DFT results

compound; space group; case; functional; remark; result
SrPTe3; P21/c; interstitial H; r2SCAN+rVV10 with HSE06 band edges; -; "charge-state transition level (+1/−1) referenced to the VBM 0.97 eV; charge-state transition level (+1/−1) under the CBM 0.88 eV"
InGaZnO₄; P2/m, monoclinic; W–F defect pair (W_In–F_O), an ordered alloy; PBE0; -; charge-state transition level (+3/+2) referenced to the VBM 2.81 eV
GaAl₃N₄; P-43m, cubic; vacant N site (Va_N); r2SCAN with HSE06 band edges; -; "charge-state transition level (+3/+2) referenced to the VBM 0.59 eV; charge-state transition level (+3/+2) under the CBM 4.04 eV; charge-state transition level (+2/+1) referenced to the VBM 0.89 eV; charge-state transition level (+2/+1) under the CBM 3.74 eV; charge-state transition level (+1/0) referenced to the VBM 3.90 eV; charge-state transition level (+1/0) under the CBM 0.73 eV"
Ca3B2N4; Pnnm; Li on Ca's site, site 4g at 0.25 0.24 0; r2SCAN with HSE06 band edges; further charges may be stable; "charge-state transition level (0/−1) referenced to the VBM 0.49 eV; charge-state transition level (0/−1) under the CBM 3.08 eV"
CsYCdSe3; Cmcm; Se vacancy, site 8f at 0 0.38 0.54; DD-RSH-CAM; further charges may be stable; "charge-state transition level (+2/+1) referenced to the VBM 1.52 eV; charge-state transition level (+2/+1) under the CBM 2.26 eV; charge-state transition level (+1/0) referenced to the VBM 1.73 eV; charge-state transition level (+1/0) under the CBM 2.05 eV"
monoclinic ZrO2; P21/c; N on O's site, site 4e at 0.43 0.17 0.66; DFT-HSE06; further charges may be stable; "charge-state transition level (+3/+1) referenced to the VBM 1.69 eV; charge-state transition level (+3/+1) under the CBM 3.57 eV; charge-state transition level (+1/0) referenced to the VBM 1.98 eV; charge-state transition level (+1/0) under the CBM 3.28 eV; charge-state transition level (0/−1) referenced to the VBM 2.06 eV; charge-state transition level (0/−1) under the CBM 3.20 eV"
Au3SbS3; R3c; Cl on S's site; DFT-HSE06; -; "charge-state transition level (+1/0) referenced to the VBM 1.23 eV; charge-state transition level (+1/0) under the CBM 0.78 eV; charge-state transition level (0/−1) referenced to the VBM 1.75 eV; charge-state transition level (0/−1) under the CBM 0.25 eV"
orthorhombic La₂TiO₅; -; interstitial O (Oᵢ); r2SCAN with HSE06 band edges; further charges may be stable; "charge-state transition level (0/−2) referenced to the VBM 1.94 eV; charge-state transition level (0/−2) under the CBM 3.18 eV"
alpha-GaPO4; P3121; O vacancy, site 6c at 0.09 0.68 0.27; r2SCAN with HSE06 band edges; further charges may be stable; "charge-state transition level (+2/0) referenced to the VBM 2.52 eV; charge-state transition level (+2/0) under the CBM 4.16 eV"
Dy₃CuGeSe₇; P6₃, hexagonal; Cu-site Ni (Ni_Cu); r2SCAN with HSE06 band edges; 4f levels left out; "charge-state transition level (+1/0) referenced to the VBM 0.97 eV; charge-state transition level (+1/0) under the CBM 1.07 eV; charge-state transition level (0/−1) referenced to the VBM 1.41 eV; charge-state transition level (0/−1) under the CBM 0.62 eV"
MgZn₂Se₃; Cc, monoclinic; H interstitial (Hᵢ); DFT-HSE06; -; "charge-state transition level (+1/−1) referenced to the VBM 1.68 eV; charge-state transition level (+1/−1) under the CBM 1.11 eV"
alpha-BeO; -; vacancy–vacancy defect pair (Va_Be–Va_Be); DFT-r2SCAN; "v_Be–v_Be(-3) may not be converged; v_Be–v_Be(-4) may not be converged; v_Be–v_Be can rearrange into a lower defect"; charge-state transition level (−3/−4) referenced to the VBM 3.43 eV
In₄Se₃; Pnnm, orthorhombic; Se-site Br (Br_Se), site 4g at 0.34 0.42 0; r2SCAN+rVV10 with HSE06 band edges; -; "charge-state transition level (+1/0) referenced to the VBM 0.59 eV; charge-state transition level (+1/0) under the CBM 0.00 eV"
breyite (CaSiO₃); -; interstitial Ca (Caᵢ); r2SCAN with HSE06 band edges; further charges may be stable; "charge-state transition level (+2/+1) referenced to the VBM 4.85 eV; charge-state transition level (+2/+1) under the CBM 1.74 eV; charge-state transition level (+1/0) referenced to the VBM 6.06 eV; charge-state transition level (+1/0) under the CBM 0.53 eV"
monoclinic HfO₂; P2₁/c, monoclinic; vacancy–Sr defect pair (Va_O–Sr_Hf); DFT-r2SCAN; at or just beyond a band edge in HSE06; charge-state transition level (−2/−3) referenced to the VBM 4.83 eV
double perovskite Sr₂ZnWO₆; P2₁/c, monoclinic; O-site N (N_O), site 4e at 0.27 0.72 0.03; DFT-HSE06; The perfect crystal gains by a distortion that a defect or a carrier set off in another calculation, so it is probably unstable at 0 K, and these numbers are for the undistorted form; "charge-state transition level (+3/+2) referenced to the VBM 1.15 eV; charge-state transition level (+3/+2) under the CBM 3.43 eV"